- NaBiBr2F2 (space group Pmma): PBE+D3 electron effective mass in the lightest direction 0.65 mₑ, electron effective mass in the heaviest direction 3.53 mₑ, conduction-band density of states effective mass 1.81 mₑ, vertical energy gap from the conduction band edge to the next band up 1.18 eV, minimum interband spacing to the next-higher band over near-edge electron states 0.89 eV, hole effective mass in the lightest direction 1.64 mₑ
- orthorhombic LiGe₂N₃ (space group Cmc2₁): DFT (PBEsol) electron effective mass in the lightest direction 0.27 mₑ, electron effective mass in the heaviest direction 0.35 mₑ, conduction-band density of states effective mass 0.31 mₑ, vertical energy gap from the conduction band edge to the next band up 1.85 eV, minimum interband spacing to the next-higher band over near-edge electron states 1.75 eV, hole effective mass in the lightest direction 1.11 mₑ
- tetragonal Sn₂InI₅ (space group I4/mcm): DFT (r2SCAN) electron effective mass in the lightest direction 0.21 mₑ, conduction-band density of states effective mass 0.97 mₑ, vertical energy gap from the conduction band edge to the next band up 1.11 eV, minimum interband spacing to the next-higher band over near-edge electron states 0.60 eV, hole effective mass in the lightest direction 0.83 mₑ, largest principal effective mass of holes 1.05 mₑ
- orthorhombic BiICl₂ (space group Pnma): r²SCAN+D3 electron effective mass in the lightest direction 0.27 mₑ, electron effective mass in the heaviest direction 3.79 mₑ, conduction-band density of states effective mass 2.08 mₑ, vertical energy gap from the conduction band edge to the next band up 0.02 eV, minimum interband spacing to the next-higher band over near-edge electron states 0.00 eV, hole effective mass in the lightest direction 1.40 mₑ
- tetragonal Al₂LiSbSe₂ (space group I4̄m2): r²SCAN+rVV10 electron effective mass in the lightest direction 0.226 mₑ, electron effective mass in the heaviest direction 0.347 mₑ, conduction-band density of states effective mass 0.247 mₑ, vertical energy gap from the conduction band edge to the next band up 1.45 eV, hole effective mass in the lightest direction 0.368 mₑ, largest principal effective mass of holes 3.203 mₑ
- α-NaFeO2-type HfSrN₂: DFT (r2SCAN) electron effective mass in the lightest direction 0.28 mₑ, electron effective mass in the heaviest direction 0.30 mₑ, conduction-band density of states effective mass 0.77 mₑ, vertical energy gap from the conduction band edge to the next band up 4.79 eV, minimum interband spacing to the next-higher band over near-edge electron states 4.58 eV, hole effective mass in the lightest direction 0.42 mₑ
- orthorhombic antimony selenide iodide (SbSeI) (space group Pnma): r²SCAN+rVV10 electron effective mass in the lightest direction 0.20 mₑ, electron effective mass in the heaviest direction 1.02 mₑ, conduction-band density of states effective mass 1.03 mₑ, vertical energy gap from the conduction band edge to the next band up 0.11 eV, minimum interband spacing to the next-higher band over near-edge electron states 0.00 eV, hole effective mass in the lightest direction 0.92 mₑ
- monoclinic zirconium chloride (ZrCl₄) (space group P2/c): a calculation of effective masses (r²SCAN on HSE06+D3's structure, without spin-orbit coupling) electron effective mass in the lightest direction 3.13 mₑ, electron effective mass in the heaviest direction 6.39 mₑ, conduction-band density of states effective mass 7.09 mₑ, vertical energy gap from the conduction band edge to the next band up 0.08 eV, minimum interband spacing to the next-higher band over near-edge electron states 0.00 eV, average hole effective mass 2.70 mₑ
- orthorhombic CuYS₂ (space group Pnma): DFT (r2SCAN) electron effective mass in the lightest direction 0.369 mₑ, electron effective mass in the heaviest direction 4.596 mₑ, conduction-band density of states effective mass 2.716 mₑ, vertical energy gap from the conduction band edge to the next band up 0.13 eV, hole effective mass in the lightest direction 0.877 mₑ, largest principal effective mass of holes 2.689 mₑ
- orthorhombic TlLiSe (space group Pnma): DFT (r2SCAN) electron effective mass in the lightest direction 0.32 mₑ, electron effective mass in the heaviest direction 0.47 mₑ, conduction-band density of states effective mass 0.95 mₑ, vertical energy gap from the conduction band edge to the next band up 0.01 eV, minimum interband spacing to the next-higher band over near-edge electron states 0.00 eV, absolute CBM offset between spin channels 0.00 eV
- hexagonal CuKSe (space group P6₃/mmc): DFT (r2SCAN) electron effective mass in the lightest direction 0.10 mₑ, electron effective mass in the heaviest direction 0.46 mₑ, conduction-band density of states effective mass 0.16 mₑ, vertical energy gap from the conduction band edge to the next band up 0.95 eV, minimum interband spacing to the next-higher band over near-edge electron states 0.82 eV, hole effective mass in the lightest direction 0.34 mₑ
- monoclinic Ca₃GeSe₂S₂ (space group Cm): DFT (r2SCAN) electron effective mass in the lightest direction 0.12 mₑ, electron effective mass in the heaviest direction 0.54 mₑ, conduction-band density of states effective mass 0.29 mₑ, vertical energy gap from the conduction band edge to the next band up 0.44 eV, minimum interband spacing to the next-higher band over near-edge electron states 0.40 eV, absolute CBM offset between spin channels 0.00 eV
- monoclinic zirconium triselenide (ZrSe₃) (space group P2₁/m): a calculation of effective masses (r²SCAN on HSE06+D3's structure, without spin-orbit coupling) electron effective mass in the lightest direction 0.12 mₑ, electron effective mass in the heaviest direction 6.61 mₑ, conduction-band density of states effective mass 1.37 mₑ, vertical energy gap from the conduction band edge to the next band up 0.45 eV, minimum interband spacing to the next-higher band over near-edge electron states 0.23 eV, absolute CBM offset between spin channels 0.00 eV
- hexagonal TaNaO₂ (space group P6₃/mmc): a calculation of effective masses (r²SCAN on HSE06's structure, without spin-orbit coupling) electron effective mass in the lightest direction 0.76 mₑ, electron effective mass in the heaviest direction 1.94 mₑ, conduction-band density of states effective mass 4.05 mₑ, vertical energy gap from the conduction band edge to the next band up 0.55 eV, minimum interband spacing to the next-higher band over near-edge electron states 0.25 eV, average hole effective mass 0.70 mₑ
- GeSi (space group P-6m2): DFT (r2SCAN) electron effective mass in the lightest direction 0.34 mₑ, electron effective mass in the heaviest direction 0.49 mₑ, conduction-band density of states effective mass 2.00 mₑ, vertical energy gap from the conduction band edge to the next band up 0.64 eV, minimum interband spacing to the next-higher band over near-edge electron states 0.46 eV, hole effective mass in the lightest direction 0.31 mₑ
- Tl5Se2I (space group I4/mcm): DFT (PBE) electron effective mass in the lightest direction 0.187 mₑ, electron effective mass in the heaviest direction 0.337 mₑ, conduction-band density of states effective mass 0.313 mₑ, vertical energy gap from the conduction band edge to the next band up 0.10 eV, hole effective mass in the lightest direction 0.248 mₑ, largest principal effective mass of holes 0.667 mₑ
- Ca3MgSi2 (space group P21/m): DFT (r2SCAN) electron effective mass in the lightest direction 0.11 mₑ, electron effective mass in the heaviest direction 0.98 mₑ, conduction-band density of states effective mass 0.37 mₑ, vertical energy gap from the conduction band edge to the next band up 1.13 eV, minimum interband spacing to the next-higher band over near-edge electron states 0.90 eV, hole effective mass in the lightest direction 0.21 mₑ
- orthorhombic ScSeBr (space group Pmmn): r²SCAN+rVV10 electron effective mass in the lightest direction 1.04 mₑ, electron effective mass in the heaviest direction 2.22 mₑ, conduction-band density of states effective mass 2.92 mₑ, vertical energy gap from the conduction band edge to the next band up 0.00 eV, minimum interband spacing to the next-higher band over near-edge electron states 0.00 eV, hole effective mass in the lightest direction 0.29 mₑ
- PbInIBr2 (space group P-1): DFT (r2SCAN) electron effective mass in the lightest direction 0.57 mₑ, electron effective mass in the heaviest direction 1.52 mₑ, conduction-band density of states effective mass 2.36 mₑ, vertical energy gap from the conduction band edge to the next band up 0.42 eV, minimum interband spacing to the next-higher band over near-edge electron states 0.06 eV, hole effective mass in the lightest direction 0.56 mₑ